First-principles data

rhombohedral Ga₅N₃As₂ (space group #160) (external pressure of 7.5 GPa) was studied in MACE-MPA-0 (machine-learned potential) (remark: doubtful: it relaxed to a cell whose proportions differ from the given one's by over 8%), where its wavenumber of the lowest-lying optical phonon at the Brillouin zone centre (negative if imaginary) equals 14.05 cm⁻¹.
Within r²SCAN, hexagonal zinc tungsten nitride (ZnWN₂) (space group #186) is found to have a wavenumber of the lowest-lying optical phonon at the Brillouin zone centre (negative if imaginary) of 50.00 cm⁻¹.
Within r²SCAN, monoclinic NiCo₅ intermetallic (space group #10) is found to have a wavenumber of the lowest-lying optical phonon at the Brillouin zone centre (negative if imaginary) of 122.4 cm⁻¹.
Within SevenNet-l3i5 (machine-learned potential), monoclinic potassium mercury oxide (K₆Hg₃O) (space group #12) is found to have a wavenumber of the lowest-lying optical phonon at the Brillouin zone centre (negative if imaginary) of 14.93 cm⁻¹.